DFT results

| Crystal | Space group | Case | Method | Remark | Result |
|---|---|---|---|---|---|
| 1T-Se2Ti | - | 2D sheet, 2L | PBE+D3(BJ) | - | N(E) within ~0.2 eV of E_F 0.283 states/eV per atom |
| GeNi2Si | No. 11 | (010) surface plane, 6.7 Å thin film | DFT (LDA) | - | N(E) within ~0.2 eV of E_F 0.425 states/eV per atom |
| AlAuGa | - | slab model of the (110) surface, approximately 11 Å thick, with Mg on the outermost Al sites | DFT-PBEsol | - | N(E) within ~0.2 eV of E_F 0.382 states/eV per atom |
| ZrGa2-type Al2Ti | - | (100) surface plane, 7.8 Å thin film | DFT (r2SCAN) | - | N(E) within ~0.2 eV of E_F 0.667 states/eV per atom |
| IrO4Ti | No. 65 | (010) surface plane, 6.5 Å thin film | DFT-PBE | - | N(E) within ~0.2 eV of E_F 0.651 states/eV per atom |
| H2Ti | - | slab model of the (111) surface, approximately 8 Å thick, with F on the outermost H sites | DFT-PBE | - | N(E) within ~0.2 eV of E_F 0.633 states/eV per atom |
| B2 AlNi | - | - | DFT-PBE | - | N(E) within ~0.2 eV of E_F 0.425 states/eV per atom; mean Fermi velocity ⟨v_F⟩ 7.260 10⁵ m/s |
| CuNi | No. 12 | (001) surface plane, 8.4 Å thin film | AM05 | - | N(E) within ~0.2 eV of E_F 1.242 states/eV per atom |
| Ir3V | No. 221 | (111) surface plane, 8.8 Å thin film | DFT-PBE | - | N(E) within ~0.2 eV of E_F 0.951 states/eV per atom |
| SiSn | - | slab model of the (100) surface, approximately 11 Å thick, with In on the outermost Si sites | DFT (LDA) | doubtful | N(E) within ~0.2 eV of E_F 0.493 states/eV per atom |
| FNiV | No. 160 | (11-20) surface plane, 6.6 Å thin film | DFT (LDA) | - | N(E) within ~0.2 eV of E_F 1.010 states/eV per atom |
| Al3Cu | No. 166 | - | DFT-PBEsol | - | N(E) within ~0.2 eV of E_F 0.361 states/eV per atom |
| dhcp K | - | (10-10) surface plane, 8.2 Å thin film | DFT-PBEsol | - | N(E) within ~0.2 eV of E_F 0.916 states/eV per atom |
| Mo3Ni | No. 221 | - | DFT-PBE | - | N(E) within ~0.2 eV of E_F 0.806 states/eV per atom |
| CNb | - | slab model of the (001) surface, approximately 11 Å thick, with Hf on the outermost Nb sites | DFT-PBE | - | N(E) within ~0.2 eV of E_F 0.315 states/eV per atom |
| CuInTe2 | No. 12 | (010) surface plane, 8.3 Å thin film | DFT-PBEsol | - | N(E) within ~0.2 eV of E_F 0.543 states/eV per atom |